Simulation summary

crystal & system & theory & remark & result \\
\hline
low-density non-crystalline SiO2 & one NH3 molecule, at the transition state in the bottleneck of one simulation cell, within a ring of 9 Si and 9 O, centered 2.58 Å from the nearest atom of the unperturbed glass, shortest contact H···O 2.24 Å & r2SCAN+rVV10 & the glass is a bond-switching model & molecular Bader charge 0.02 e; length of the molecule's longest bond 1.019 Å; largest single-atom displacement of the glass network 0.22 Å; glass strain energy 0.14 eV \\
porous organosilicate glass (SiCOH) with two methyl groups to three Si (modelled as Si27C18O45H54) & one CH4 molecule, at one cell's bottleneck, centred 3.16 Å from the nearest atom of the undisturbed glass, closest contact H to H 2.90 Å, at the transition state & r2SCAN+rVV10 & the glass is a bond-switching model & molecular Bader charge 0.00 e; length of the molecule's longest bond 1.091 Å; largest single-atom displacement of the glass network 0.14 Å; glass strain energy 0.00 eV \\
H-free amorphous silicon oxycarbide with 9 at.% C (Si42C10O64 model) & one HCl molecule, transition state, bottleneck of one cell, ring atoms: 10 Si, 1 C and 9 O, center to nearest atom of unperturbed glass: 2.32 Å, shortest contact: 1.65 Å for H–O & r2SCAN+rVV10 & the glass is a bond-switching model; for the intact gas, which may also react with the glass; the top is approximate, as no saddle converged & molecular Bader charge 0.02 e; intramolecular bond length 1.319 Å; largest single-atom displacement of the glass network 0.40 Å; glass strain energy 0.81 eV \\
hydrogenated amorphous carbon with 36 atomic percent hydrogen (simulated as C96H54) & one Cl2 molecule, guest stationary in the most stable position of one cell, its centre 1.14 Å from the nearest atom of the empty glass, nearest guest–host pair Cl–H at 2.44 Å & r2SCAN+rVV10 & the glass is a bond-switching model; for the intact gas, which may also react with the glass & molecular Bader charge -0.24 e; intramolecular bond length 2.042 Å; largest single-atom displacement of the glass network 1.86 Å; glass strain energy 1.14 eV \\